the gas-phase reaction Si(nPr)(OMe)3 + H2O → Si(OH)(OMe)3 + C3H8 was studied in transition-state theory on ωB97M-V//PBE0-D3(BJ) (remark: not checked against measurements; the barrier from the reactants' complex may be much higher), where its log10 of the effective first-order rate constant in s⁻¹ for 100 Pa of coreactant at 200 °C equals -17.5, its log10 of the effective first-order rate constant in s⁻¹ for 100 Pa of coreactant at 300 °C equals -14.2 and its log10 of the effective first-order rate constant in s⁻¹ for 100 Pa of coreactant at 400 °C equals -11.8.

t-HfO$_2$ (space group P42/nmc) co-doped with 12.5% Gd and 6.25% Si on cation sites plus 3.12% compensating V_O per O site (cell and ions relaxed to zero stress, single Hf$_{26}$Gd$_4$Si$_2$O$_{62}$ SQS cell) was studied in r2SCAN+rVV10 (remark: the tetragonal cell is distorted, and is tetragonal only on average), where its mass per unit volume equals 9.766 g/cm³ and its effective infrared-active mode frequency equals 270 cm-1.

polar orthorhombic (Pca21) ZrO$_2$ with Sr on 3.12% of the cation sites and compensating vacancies on 1.56% of the O sites (single-domain (111) epitaxial film at +2% in-plane biaxial strain, single Zr$_{31}$SrO$_{63}$ SQS, 1 ∥ long axis, 3 ∥ polarization defined relative to the fluorite phase) was studied in r2SCAN+rVV10 (remark: not checked against measurements), where its piezoelectric constant e$_{33}$ equals -1.44 C m⁻², its piezoelectric constant e$_{31}$ equals -2.11 C m⁻², its piezoelectric constant e$_{32}$ equals -2.11 C m⁻², its piezoelectric constant e$_{15}$ equals -0.39 C m⁻² and its piezoelectric constant e$_{24}$ equals 0.67 C m⁻².

The reaction Si(OH)(OtBu)3 → Si(OtBu)3* + OH* (Si(OH)(OtBu)3 = tris(tert-butoxy)(hydroxy)silane) on Ru (0001), bare (A = 1.01 nm² per cell) was studied in r2SCAN+rVV10 (remark: not checked against measurements), where its energy change from isolated reactants to adsorbed products, surface annealed equals -2.10 eV.

Within rev-vdW-DF2//r2SCAN+rVV10, Cl/TiN(100) with 1.4 Cl atoms nm⁻² adsorbed on the originally clean surface (surface area of 0.71 nm² per cell) is found to have a surface work function of 4.50 eV and a shift in work function (ΔΦ) caused by the surface modification of 1.31 eV.

The reaction C3H9Si* + H2O → C3H10OSi + H* at a full inhibitor layer of (dimethylamino)trimethylsilane (bound by SiMe3(NMe2) + H* → SiC3H9* + C2H7N; 2.8 per nm²) on Cu$_2$O(100) with a bridging OH density of 5.6 nm⁻², as a model of the native oxide on Cu (1.43 nm² periodic slab, gas held at 10 Pa) was studied in transition-state theory on HSE06-D3(BJ)//r2SCAN+rVV10 (remark: r2SCAN+rVV10 missed its lab check on layers' densities and losses; with estimated vibrations), where its common logarithm of the net per-site reaction rate in s⁻¹ at 150 °C, competition from other reactions ignored equals -12.8, its common logarithm of the net per-site reaction rate in s⁻¹ at 250 °C, competition from other reactions ignored equals -9.8, its common logarithm of the net per-site reaction rate in s⁻¹ at 350 °C, competition from other reactions ignored equals -7.7 and its common logarithm of the net per-site reaction rate in s⁻¹ at 450 °C, competition from other reactions ignored equals -6.1.

an isolated pair of neutral Te and Ir atoms (lowest electronic state found, classical scattering by the repulsive part of the potential, by centre-of-mass energy) was studied in scalar-relativistic Hartree-Fock (remark: not checked against measurements), where its momentum-transfer cross section at 100 eV equals 5.81 Å², its momentum-transfer cross section at 300 eV equals 3.82 Å², its momentum-transfer cross section at 1000 eV equals 2.20 Å² and its momentum-transfer cross section at 3000 eV equals 1.24 Å².

Within r2SCAN meta-GGA, Br solute atom at an Te lattice site, coherent TB on (111), in cubic cadmium(II) telluride (CdTe) in F-43m, No. 216 (rotation twin, q = +1) is found to have a Bader charge of Br at the site nearest the fault plane of -0.62 e, a d$_{NN}$(Br), site closest to fault plane of 2.984 angstrom, a Bader charge of Br far from the fault of -0.62 e and a shortest interatomic distance to Br at a site far from the fault of 2.986 angstrom.

Within ωB97M-V//ωB97X-D3(BJ), formation of the Cl⁺ fragment ion from gaseous SeCl(NCO)⁺ by neutral loss of Se(NCO) (remark: not checked against measurements) is found to have a reaction energy for dissociation at 0 K of 6.47 eV.

Within r2SCAN+rVV10, the short-circuited Pt(110)/Pca2_1-Hf$_{0.5}$Zr$_{0.5}$O$_2$(001)/Pt(110) heterostructure (8 cation planes thick, ordered alloy, fcc Pt strained to fit the film, abrupt single-domain model, polarization counted from cubic fluorite, polarized from bottom to top, with one O moved from the film's outermost layer into the electrode at the bottom interface, one per 79 Å², neutral cell) (remark: not checked against measurements; the electrode is strained by up to 5.7%; an electrode reconstructed; the defect is spread over several sites) is found to have a post-relaxation distance from the vacant lattice site to the closest Zr of 2.08 angstrom, a post-relaxation distance from the vacant lattice site to the closest Pt of 1.47 angstrom, a post-relaxation distance from the vacant lattice site to the closest O of 2.27 angstrom, a post-relaxation distance from the vacant lattice site to the closest Hf of 2.23 angstrom and a distance from the moved O to the nearest Pt (after relaxation) of 1.96 Å.

Within r2SCAN+rVV10, a single Mg atom on freestanding graphene with a double vacancy (at the energy maximum along the penetration reaction coordinate) is found to have a distance from the sheet's mid-plane of 1.36 angstrom, a Bader charge of Mg of 1.47 e, a Hirshfeld moment on Mg of 0.00 μ_B, a total magnetic moment of 0 μ_B, a shortest Mg-C distance of 2.19 angstrom and a structural deformation energy of the sheet of 0.90 eV.

Within HSE06 hybrid DFT, $\mathrm{Cr_{Si}}$ in β-trisilicon tetranitride in P6$_3$/m, No. 176 (charge +1, spin 1/2, about Cs symmetry, nucleus: Si with 4 N at 1.72 to 1.77 Å, 3.06 Å from the atom with the most spin) (remark: the isotropic part lacks core polarization) is found to have a smallest-magnitude principal value of the ²⁹Si hyperfine tensor of -9.48 MHz, a median-magnitude eigenvalue of A(²⁹Si) of -9.63 MHz and a silicon-29 hyperfine interaction along the principal axis of strongest coupling of -13.7 MHz.